monoclinic InSeS [P2₁/c, #14] by r2SCAN+rVV10 -> net magnetic moment 0.00 μB per atom
trigonal Fe₂Co [P3̄m1, #164] by r²SCAN -> net magnetic moment 2.40 μB per atom
monoclinic RbBaBiF₆ [Cc, #9] by r2SCAN+U -> net magnetic moment 0.00 μB per atom
trigonal LaSmO₃ [P3̄m1, #164] by r2SCANh (remark: 4f moments left out) -> net magnetic moment 0.00 μB per atom
tetragonal Li₄Zn₅Ga₂SiAs₈ [P4̄2m, #111] by r²SCAN -> net magnetic moment 0.00 μB per atom
triclinic NaCa₃CeV₃O₁₃ [P1, #1] by r2SCAN+U -> net magnetic moment 0.00 μB per atom
monoclinic RhAu₂Hg₂Cd₃ [C2/m, #12] by GGA-PBEsol -> net magnetic moment 0.00 μB per atom
MgZnSi2P4 [I-4] by r²SCAN -> net magnetic moment 0.00 μB per atom
trigonal In₈W₇Se₁₅S₇ [P3̄, #147] by r²SCAN -> net magnetic moment 0.00 μB per atom
triclinic Ca₄AlSi₃ [P1̄, #2] by r²SCAN -> net magnetic moment 0.00 μB per atom
hexagonal Ti₃AlB₄N₂ [P6₃/mmc, #194] by r²SCAN -> net magnetic moment 0.00 μB per atom
monoclinic MgHfS₃ [C2/m, #12] by r²SCAN -> net magnetic moment 0.00 μB per atom